1. SrRh2Ga2 (Fddd): r²SCAN magnetic moment per atom 0.00 Bohr magnetons per atom
2. Al<sub>2</sub>SeSi (I-42d): r²SCAN incompressibility 65 GPa
3. CdCu<sub>2</sub>SSiTe<sub>3</sub> (Cm): HSE calculated direct band gap 1.34 eV
4. Ti2TlC (P63/mmc): GGA-PBEsol incompressibility 138 GPa
5. Au<sub>5</sub>InSr (I-4m2): r²SCAN G 21 GPa, modulus of elasticity 58 GPa
6. Nb<sub>4</sub>Ta<sub>4</sub>Ti (I4/mmm): r²SCAN largest atomic magnetic moment 0.61 μB, volume magnetization μ<sub>0M</sub> 0.00 T, spin polarization ratio at the Fermi energy (absolute value) 0.00 %, energy change from FM to the most stable non-FM ordering -12 meV per magnetic atom
7. Ca<sub>7</sub>F<sub>16</sub>Pd(10-10) slab (R-3m): r²SCAN E<sub>surf</sub> 0.84 J m-2
8. AgAuI<sub>4</sub> (C2/c): r²SCAN+rVV10 incompressibility 20 GPa
9. beta-B<sub>2</sub>HfO<sub>5</sub>: r²SCAN theoretical density 6.85 g/cm3, decomposition energy ΔE<sub>d</sub> (compound minus competing phases) -24 meV atom⁻¹, energy of cohesion 7.16 eV/atom
10. PdPS (Pbcn): HSE06+D3 magnetic moment per atom 0.00 Bohr magnetons per atom
11. Ba3Ti2O7 (Fmm2): r²SCAN calculated bandgap energy 2.78 eV
12. CdCu<sub>2</sub>SSe<sub>3</sub>Si (Cm), neutral v<sub>Cu</sub>: r²SCAN net magnetic moment of the vacancy supercell relative to the pristine supercell 0.00 μB
13. B<sub>2</sub>Ir<sub>5</sub>Mg<sub>2</sub>Zn(1 1 0) slab (P4/mbm): r²SCAN meta-GGA (r2SCAN) adsorption energy for *H -0.98 eV, CO adsorption energy (r2SCAN) -2.464 eV, difference in adsorption energy (H minus CO) at the r2SCAN level 1.48 eV
14. cobalt monoboride (Pnma): r²SCAN (remark: another defect is cheaper) formation energy E<sub>f</sub> of the most favorable swap defect between two different elements 5.18 eV
15. B<sub>2</sub>MnMo<sub>2</sub>(0 0 1) slab (P4/mbm), slab: large: RPBE adsorption energy of atomic chlorine at the GGA-RPBE level -2.14 eV
16. Al<sub>35</sub>MoN<sub>36</sub> (P3m1): HSEsol formation energy -1.52 eV/atom
17. TlNbTeO6 (Ima2): r²SCAN formation energy -1.80 eV/atom
18. Ba5In (C2/m): r²SCAN+rVV10 Wulff shape elongation 1.12, equilibrium morphology flatness 1.114, percentage of total facet area from the dominant form in the equilibrium morphology 22 %, average surface energy of the equilibrium crystal shape 0.40 J m-2, formation energy ΔE<sub>f</sub> for a 5 nm crystallite -0.029 eV/atom, sphericity of the Wulff shape 0.93
19. Cs3P2 (C2/c), (011) surface: r²SCAN+rVV10 vacuum work function 1.66 eV
20. dugganite-type O<sub>14</sub>Pb<sub>3</sub>TeV<sub>2</sub>Zn<sub>3</sub>: HSE calculated direct band gap 4.78 eV
21. Ag<sub>7</sub>BiCr<sub>8</sub>S<sub>32</sub>Zr<sub>8</sub> (Fmm2): r²SCAN formation energy -1.15 eV/atom
22. AgCu<sub>4</sub>Sm (F-43m), neutral v<sub>Cu</sub>, Cu-rich limit: r²SCAN E<sub>form</sub> 0.99 eV
23. ordered BeGe<sub>0.875</sub>Si<sub>0.125</sub>As<sub>0.5</sub>P<sub>1.5</sub> (P1): r²SCANh magnetic moment per atom 0.00 Bohr magnetons per atom
24. SrZnBi2 (I4/mmm), interstitial S: r²SCAN+rVV10 (remark: with the framework broken) E<sub>b</sub> of one added S atom 0.39 eV